DFT results

We ran r2SCAN on an O atom (bonded to 4 Zn; 3.96 Å from the defect) at interstitial H (charge +1; as a hydroxyl; nearest metals Ga at 2.4 Å, Zn at 2.5 Å, Zn at 2.6 Å, Zn at 2.8 Å and Ga at 2.9 Å) in amorphous Ga-Zn-O with Ga:Zn = 1:2 (remark: not checked against measurements; a learned potential made the glass; includes a lasting rearrangement of the glass; without the cell's charged background, about 0.2 eV higher per unit of positive charge; with the core hole its sign may differ) and found that its initial-state O 1s core-level shift (CLS) from the mean O binding energy in the defect-free film is 0.39 eV and its defect-induced initial-state shift in the O 1s binding energy of the same atom is 0.29 eV.

When an O atom (bonded to 1 In and 3 Zn; 3.29 Å from the defect) at an O vacancy holding one H (charge +1; as H on metal; the missing O was bonded to 1 In, 1 Ga and 2 Zn; nearest metals Zn at 1.8 Å, Zn at 1.9 Å, In at 2.2 Å, Ga at 2.3 Å and Zn at 3.4 Å) in non-crystalline In–Ga–Zn oxide with [In]:[Ga]:[Zn] = 2:1:3 is calculated with r2SCAN (remark: not checked against measurements; a learned potential made the glass; without the cell's charged background, about 0.2 eV higher per unit of positive charge; with the core hole its sign may differ), the initial-state O 1s core-level shift (CLS) from the mean O binding energy in the defect-free film is 0.00 eV and the defect-induced initial-state shift in the O 1s binding energy of the same atom is 0.12 eV.

We ran PBEsol on the band of the free N-H stretch of hydrogen-bonded NH2 bonded to Mo (one mode per cell) at the reacting site after the step O-MoOCl3* + NH3 → O-MoOCl2(NH2)* + HCl (earlier: MoOCl4 binds at O-H and loses Cl as HCl) on α-cristobalite SiO<sub>2</sub>(101) slab bearing 4.9 single silanols (≡Si-OH) per square nanometer of surface (cell area 1.6 nm²) (remark: the product may have lower forms) and found that its mean internuclear distance r of the bonds taking part in the stretch is 1.025 Å.

When Ru at the Ga position in wurtzite GaN (No. 186) (charge -1, spin 2, about Cs symmetry, nucleus: Ga with 4 N at 1.95 Å, 5.22 Å from the atom with the most spin) is calculated with HSE06 (remark: the ground state is unsure; the isotropic part lacks core polarization), the ⁶⁹Ga principal hyperfine coupling constant (smallest in magnitude) is 4.55 MHz, the gallium-69 hyperfine parameter along the principal axis of second-strongest coupling is 4.56 MHz and the ⁶⁹Ga principal hyperfine coupling constant (largest in magnitude) is 5.70 MHz.

When an N atom (in C8H25N4Sn; bonded to H, 2 C and Sn) of reacted Sn(NMe2)4 (turned into C8H25N4Sn (with H from the slab, on Hf and O)) on hydroxylated monoclinic HfO<sub>2</sub>(-111) slab carrying 2.3 terminal OH groups, 2.3 bridging OH groups and 2.3 H<sub>2</sub>O molecules per square nanometer of surface (at a coverage of 0.76/nm²) is calculated with r²SCAN on r²SCAN+rVV10 geometries (remark: other products may be lower), the ground-state Bader charge of N is -1.19 e, the final-state partial charge on N from Bader analysis, including the charge of the core hole is -1.21 e and the Bader electron gain ΔN of the adsorbate in response to core ionization (overestimates the transferred charge) is 0.12.

We ran LAK on r²SCAN geometries on an O atom (bonded to 3 Ga; 3.04 Å from the defect) at interstitial H (charge -1; as H on metal; nearest metals Ga at 1.5 Å, Zn at 2.4 Å, Ga at 2.5 Å, Ga at 2.9 Å and Ga at 3.3 Å) in amorphous Ga-Zn oxide (Ga:Zn = 2:1) (remark: such values missed their lab check; a learned potential made the glass; usually not the lowest form at this charge; the sign means little, as η is near 1) and found that its oxygen-17 quadrupolar coupling C_Q is -5.14 MHz.

When B on Si's site next to Mg on Si's site in 4H-SiC (P63mc) (4H polytype, charge -2, spin 1/2, on the quasi-cubic site of Si and the quasi-cubic site of Si, about C1 symmetry, nucleus: Si with 4 C at 1.87 to 1.90 Å, 1.87 Å from the atom with the most spin) is calculated with HSE06 (remark: the isotropic part lacks core polarization), the eigenvalue of A(²⁹Si) closest to zero is 31.4 MHz, the ²⁹Si A-tensor principal component of second-largest magnitude is 32.3 MHz and the largest-magnitude principal component of A(²⁹Si) is 34.2 MHz.

We ran harmonic transition-state theory on optB88-vdW//rev-vdW-DF2 on the reaction TaHCp2(NH)* → TaCp2(NH)* + H* on N-terminated ε-TaN(10-11) (remark: the same calculation in rev-vdW-DF2 missed its lab check on barriers) and found that its 200 °C forward rate constant, log10(k/s⁻¹) is 12.1, its 300 °C forward rate constant, log10(k/s⁻¹) is 12.3, its 400 °C forward rate constant, log10(k/s⁻¹) is 12.5 and its log10 of the backward rate constant in site⁻¹ s⁻¹ at 300 °C and unit coverages is 7.9.

When water-induced Si–O bond scission in aqueous SiF<sub>3</sub>-OSiH<sub>3</sub> (a molecular model of SiO<sub>2</sub>) (+6 explicit H2O, pure H2O, associative) is calculated with ωB97M-V/C-PCM//B3LYP-D4 (remark: this method missed its lab check; no saddle was found, so a constrained structure stands in for it), the relative Gibbs energy of TS1 (Si-O formation, 25 °C, separated reactants taken as zero) is 30.9 kJ/mol and the free-energy change from the separated reactants to the third transition state at 25 °C (breaking of the Si-O bond and transfer of 2 H) is 33.6 kJ/mol.

When an O atom (in O3Ru; bonded to Ru, and to P of the surface) of reacted RuO4 (split into O3Ru (on In and P) and O (on In and P)) on clean InP(110) slab (at a coverage of 0.68/nm²) is calculated with r²SCAN+rVV10 (remark: other products may be lower), the O-Ru bond distance is 2.00 Å, the d(O–P_surf) is 1.56 Å and the vertical position with respect to the top non-H surface atom prior to adsorption is 1.7 Å.

When the dissociation of adsorbed HCOOH into adsorbed COOH and H on Mo(110) with 2.3 preadsorbed Cp ligands per nm² (surface cell area 1.75 nm²) is calculated with rev-vdW-DF2 (remark: this method missed its lab check on clean surfaces' barriers; the barrier may be too high, as the path starts above the reactants' lowest state), the barrier height from the adsorbed reactant to the transition state is 0.35 eV.

When the insertion channel of the gas-phase SiF<sub>2</sub> + Ti(CH<sub>3</sub>)Cl<sub>3</sub> reaction leading to Ti(SiF<sub>2</sub>CH<sub>3</sub>)Cl<sub>3</sub> is calculated with r²SCAN-D4//ωB97X-D3(BJ) (remark: the same calculation in ωB97M-V missed its lab check on transition metals' reaction enthalpies), the heat of reaction ΔH at 298 K is -144.5 kJ/mol.

We ran PBEsol ΔSCF on HSE06 geometries on an O atom (bonded to 3 Al at 1.77 to 1.80 Å; 2.3 Å from the defect's centre; 2.7 Å into the amorphous Al2O3 from the interface) at an O vacancy (charge 0; 1.7 Å into the amorphous Al2O3 from the interface) in a stack of Al<sub>2</sub>O<sub>3</sub>-covered, cation-terminated In<sub>0.5</sub>Ga<sub>0.5</sub>As(001) (remark: atoms' shifts narrowly missed their lab check; one small model of the interface; the alloy is an ordered stand-in; includes a wider rearrangement of the stack; its carriers may lie in a trap of the stack's own) and found that its ΔE<sub>B</sub>(O 1s) referenced to the average line position inside the a-Al<sub>2</sub>O<sub>3</sub> layer without the defect is 0.81 eV, its initial-state O 1s CLS vs. the mean line of the defect-free a-Al<sub>2</sub>O<sub>3</sub> interior is 0.86 eV and its screening contribution to the O 1s binding-energy shift with respect to the average inside the a-Al<sub>2</sub>O<sub>3</sub> without the defect is -0.05 eV.

We ran DD-RSH-CAM on Co at the Al position in rhombohedral LaAlO<sub>3</sub> (No. 167) (remark: this charge state isn't settled) and found that its shortest Co–O bond length, q = +4 is 1.78 Å, its cobalt displacement from the lattice site in the +4 charge state is 0.28 Å, its shortest Co–O bond length, q = +2 is 1.88 Å, its cobalt displacement from the lattice site in the +2 charge state is 0.05 Å, its shortest Co–O bond length, q = 0 is 1.92 Å and its cobalt displacement from the lattice site in the 0 charge state is 0.00 Å.

We ran HSE06 on a pair made of Y at the Al position and B at the Al position in w-AlN (charge -1, spin 1/2, about Cs symmetry, nucleus: Al with 4 N at 1.89 to 1.92 Å, 3.13 Å from the atom with the most spin, mean of 2 alike) (remark: the isotropic part lacks core polarization) and found that its isotropic component of the aluminum-27 hyperfine interaction is 36.2 MHz and its b(²⁷Al) = (A<sub>∥</sub> − A<sub>iso</sub>)/2 is 1.95 MHz.

When the reaction H2* → 2 H* on Al-terminated RuAl(100) precovered with 7.4 CH3 per nm² (surface cell area 1.07 nm²) is calculated with harmonic transition-state theory on rev-vdW-DF2 (remark: this method missed its lab check on clean surfaces' barriers), the log10 of the backward rate constant in site⁻¹ s⁻¹ at 300 °C and unit coverages is -1.5 and the common logarithm of the reaction probability per surface collision from the gas phase at 300 °C, layer blocking not included is -10.2.

We ran r2SCAN on Cd on Ta's site in TiTaN2 (I41/amd) (an ordered alloy) (remark: not checked against measurements) and found that its heat of solution of cadmium (references: bulk Cd and bulk Ta) is 3.50 eV.

When an O atom (bonded to 2 Si at 1.60 to 1.66 Å with an angle of 134°; 3.4 Å from the defect's centre; 1.5 Å into the amorphous SiO2 from the interface) at a Ge dangling bond (backed by two Ge and one Si) (charge -1; 0.3 Å into the Si0.25Ge0.75 from the interface) in a stack of SiO<sub>2</sub> on strain-relaxed Si<sub>0.25</sub>Ge<sub>0.75</sub>(001) is calculated with r²SCAN ΔSCF on HSE06 geometries (remark: atoms' shifts narrowly missed their lab check; one small model of the interface; the alloy is an ordered stand-in), the E<sub>B</sub>(O 1s, with defect) − E<sub>B</sub>(O 1s, same atom without defect) is -0.73 eV.

We ran r2SCAN on a Ga atom (with a share of the trapped electrons; neighbours O at 1.94, 2.00, 2.05 and 2.10 Å; nearest metal In at 2.64 Å; 1.66 Å from the defect) at an O vacancy with one H 2.9 Å away (charge -1; as H on metal; the missing O was bonded to 1 In, 1 Ga and 2 Zn; the metals nearest to the vacant site are Ga at 1.7 Å, In at 1.9 Å, Zn at 2.2 Å, Zn at 2.3 Å and In at 3.6 Å) in amorphous In-Ga-Zn oxide (In:Ga:Zn = 3:2:1) (remark: not checked against measurements; a learned potential made the glass; it may ionize in a larger cell; metals trap two of the electrons, and in HSE06 such forms are almost never as stable as charge +1; without the cell's charged background, about 0.2 eV higher per unit of positive charge; with the core hole its sign may differ) and found that its initial-state Ga 1s core-level shift (CLS) from the mean Ga binding energy in the defect-free film is 0.69 eV and its defect-induced initial-state shift in the Ga 1s binding energy of the same atom is 0.22 eV.

When Gd/F co-substituted polar orthorhombic Hf<sub>0.5</sub>Zr<sub>0.5</sub>O<sub>2</sub>, Gd at 12.5% of the cation sublattice and F at 6.25% of the anion sublattice (unstressed, one Hf<sub>14</sub>Zr<sub>14</sub>Gd<sub>4</sub>O<sub>60</sub>F<sub>4</sub> special quasi-random structure, single-domain, long axis labelled 1, positive 3 along the polarization relative to the fluorite parent phase) is calculated with r²SCAN+rVV10 (remark: not checked against measurements), the piezoelectric strain constant d<sub>33</sub> is -2.7 pm/V, the piezoelectric strain constant d<sub>31</sub> is -1.7 pm/V, the piezoelectric strain constant d<sub>32</sub> is -2.2 pm/V, the piezoelectric strain constant d<sub>15</sub> is -2.0 pm/V, the piezoelectric strain constant d<sub>24</sub> is 7.7 pm/V and the clamped-film piezoelectric coefficient d33,f along c is -3.99 pm/V.

We ran harmonic transition-state theory on RPBE//rev-vdW-DF2 on the elementary step Hf(NH)I<sub>3</sub>* → HfNI<sub>3</sub>* + H* at the Hf/N-terminated (100) surface of HfN and found that its 200 °C forward rate constant, log10(k/s⁻¹) is -5.4, its 300 °C forward rate constant, log10(k/s⁻¹) is -2.2, its 400 °C forward rate constant, log10(k/s⁻¹) is 0.0 and its log10 of the backward rate constant in site⁻¹ s⁻¹ at 300 °C and unit coverages is -1.1.

We ran HSE06 ΔSCF on a Si atom (bonded to 1 C at 1.86 Å and 3 Si at 2.33 to 2.40 Å; bonded to the added C; 0.7 Å into the Si from the interface) at a Si dangling bond (backed by three Si, a model of the Pb1 centre) with added CH3 (charge 0; 0.5 Å into the amorphous SiO2 from the interface) in a stack of Si(001)–SiO<sub>2</sub> interface (remark: atoms' shifts narrowly missed their lab check; one small model of the interface; the frozen core made Si's shifts 12% too large in test molecules) and found that its E<sub>B</sub>(Si 2p, with defect) − E<sub>B</sub>(Si 2p, same atom without defect) is -0.15 eV.

When the aqueous conversion of [Bi(C2HO4)(H2O)6]²⁺ (dodecahedral, singlet, ligand bound by 2 carboxyl O, protonated at carboxyl O) to [Bi(C2HO4)(H2O)5]²⁺ (pentagonal bipyramidal, singlet, ligand bound by 2 carboxyl O, protonated at carboxyl O) (balanced by liquid water; ligand, in any protonation state: oxalate) is calculated with PBE0-D3(BJ)/SMD//B3LYP-D4 with no outer waters (remark: not checked against measurements), the ΔG⦵ at 25 °C is 5.8 kJ/mol.

We ran HSE06 on an O vacancy with 2 N in place of 2 O beside it near the interface of amorphous HfO2 on amorphous In2O3 (1.3 Å into the amorphous In2O3 from interface 1) (remark: one site in one model; the glass itself may hold the carrier; the defect moves or rebonds away from this site; an unsure charge correction; this method missed its lab check) and found that its +6/+5 CTL referenced to the VBM of amorphous In<sub>2</sub>O<sub>3</sub> is 1.64 eV and its +5/+2 CTL referenced to the VBM of amorphous In<sub>2</sub>O<sub>3</sub> is 2.04 eV.

When the formation of SiH<sub>3</sub>* and Cl* from SiH<sub>3</sub>Cl* on the Co/Si-terminated CoSi(100) slab at an initial coverage of 13.7 Si* per nm² (surface cell area 1.17 nm²) is calculated with harmonic transition-state theory on RPBE//rev-vdW-DF2 (remark: the reactant is unbound in this method, so this means little), the 200 °C forward rate constant, log10(k/s⁻¹) is 3.4, the 300 °C forward rate constant, log10(k/s⁻¹) is 4.8 and the 400 °C forward rate constant, log10(k/s⁻¹) is 5.7.

When H interstitial in amorphous In-Ti-O (In:Ti = 5:1) (E<sub>F</sub> at the CBM, referenced to ½H<sub>2</sub>) is calculated with HSE06 (remark: a learned potential made the glass; not checked against measurements; single trapped electrons weren't searched, and may be lower in hybrids), the sample-to-sample standard deviation of E<sub>form</sub> at the most favourable site, charge state +1 is 0.21 eV and the standard deviation across samples of the formation energy at the most stable site in charge state -1 (hydride only for charge -1) is 0.13 eV.

When a Pd interstitial in ordered AlSb<sub>0.125</sub>As<sub>0.875</sub> (No. 216) (atomically ordered alloy) is calculated with DD-RSH-CAM (remark: a lower state may be missing; less sure for a partly filled d or f shell; this method missed its lab check), the (+1/0) donor level above the valence band is 0.21 eV and the (+1/0) donor level below the conduction band is 1.57 eV.

When Pb-substituted InGaZnO<sub>4</sub> (R3m, 25% of the Ga sublattice, 3.1×10²¹ cm⁻³) (layered Ga/Zn ordering, periodically repeated neutral impurities, r2SCAN lattice of the pure host crystal, spin-orbit coupling not included) is calculated with TASK on r²SCAN geometries (remark: not checked against measurements; its carriers are neither clearly free nor bound; the conduction band edge is ill-defined), the shift of the lowest majority-spin component of the split CBM relative to the undoped CBM is -1.625 eV, the share of spectral weight held by the lowest level resulting from the splitting of the majority-spin CBM is 60 %, the doping-induced conduction band edge shift ΔE<sub>c</sub> for the second split level from the bottom (majority spin) is 1.141 eV and the spectral weight of the second-lowest level into which the conduction band edge splits, majority spin is 38 %.

When interstitial Ru in α-Al2O3 (R-3c) (charge 0, spin 1, about S6 symmetry, nucleus: O with 4 Al at 1.86 to 1.98 Å, 4.68 Å from the atom with the most spin, mean of 6 alike) is calculated with r²SCAN on HSE06 geometries (remark: the ground state is unsure; in a test radical the isotropic part was over 25% off the all-electron value), the ¹⁷O hyperfine coupling (A<sub>xx</sub> + A<sub>yy</sub> + A<sub>zz</sub>)/3 is -1.93 MHz and the anisotropic ¹⁷O hyperfine coupling constant b (A∥ = a + 2b) is -0.24 MHz.

We ran rev-vdW-DF2 on SiH<sub>3</sub>Cl on the Si-terminated tetragonal MoSi<sub>2</sub>(112) surface at an initial I coverage of 5.6 atoms/nm² (surface cell area 1.24 nm²) (remark: the surface itself rearranges) and found that its d(Si–H) in the adsorbate is 1.49 Å and its d(Si–Cl) in the adsorbate is 2.07 Å.

We ran r²SCAN+rVV10 on one Se atom on freestanding h-BN monolayer with a Stone–Thrower–Wales defect (from-above landing site, relaxed defect with distinguishable upper and lower sides) (remark: the atom heals the defect) and found that its max. harmonic vib. freq. of the guest (frozen host) is 266 1/cm, its 2nd largest harmonic wavenumber from the guest-only partial Hessian (sheet frozen) is 191 1/cm and its fixed-sheet ν̃_harm of the 3rd highest guest mode is 114 1/cm.

We ran HSE06 on O-deficient site (V_O) with added F close to the a-SiO<sub>2</sub>/a-InGaZnO<sub>4</sub> interface (0.1 Å into the a-SiO<sub>2</sub> from interface 2) (remark: one site in one model; a nearby site is lower; a lower state of another sort isn't counted; not checked against measurements) and found that its energy released on binding a free F atom, with the Fermi level at the valence-band maximum of amorphous InGaZnO<sub>4</sub> is 4.29 eV and its binding energy with respect to atomic F (positive = exothermic binding) at E<sub>F</sub> = E<sub>V</sub> + E<sub>g</sub>/2 of amorphous InGaZnO<sub>4</sub> is 5.60 eV.